BN in F-43m, no. 216, N primary knock-on atom (PKA), primary knock-on atom with 4 bonds to B, initial kinetic energy 32.6 eV, directed along [-0.08 -1 -0.75], 33° from head-on with a bonded neighbor, aimed 0.4 Å wide of the N atom 2.5 Å ahead, one 184-atom simulation at 0 K by r2SCAN molecular dynamics => instantaneous KE of the primary recoil (t = 27.34 fs) 1.06 eV, instantaneous KE of the primary recoil (t = 39.51 fs) 0.34 eV, instantaneous KE of the primary recoil (t = 57.96 fs) 1.08 eV, instantaneous KE of the primary recoil (t = 88.26 fs) 0.20 eV, instantaneous KE of the primary recoil (t = 130.58 fs) 0.13 eV